Simulation summary

YPtGeSi [Cmcm]; DFT (r2SCAN); unscreened Drude ħω_p 4.65 eV; smallest principal value of unscreened ħω_p 3.55 eV; first (lowest) plasmon energy 17.22 eV; fraction of incident sunlight absorbed by an opaque specimen 43 %; luminous transmittance of a 10 nm thick film 29 %; width of the hyperbolic region 0.00 eV
LiCaMnF₆ [C2/c]; r²SCAN+U; E_above_hull 23 meV/atom; D_calc 3.23 g/cm^3
BaRh4Sn6 [I-42m]; DFT (r2SCAN); unscreened Drude ħω_p 2.74 eV; smallest principal value of unscreened ħω_p 1.74 eV; first (lowest) plasmon energy 13.38 eV; fraction of incident sunlight absorbed by an opaque specimen 50 %; luminous transmittance of a 10 nm thick film 18 %; width of the hyperbolic region 0.00 eV
Fr₂Tl₃Cl₅ [C2/m]; r²SCAN+rVV10; valence-band hole effective mass at an angle of 3° to the reciprocal axis a* 1.3 m0; mh* (∥ b) 5.1 m0; mh at 3° to [001] 8.5 m0